Calculated properties

Ga4Te2SeS [Pm] / PBE0 / computed min. direct gap: 2.451 eV
Ag3SCl [R3] / PET-MAD-S 1.6 (machine-learned potential) / second-order elastic constant C44: 8.22 GPa / isotropic Poisson ratio (VRH): 0.409 / longitudinal sound speed in the polycrystalline material: 2.953 km s⁻¹ / S-wave velocity of the polycrystalline material: 1.157 km s⁻¹ / Debye temperature derived from elastic moduli: 139.6 K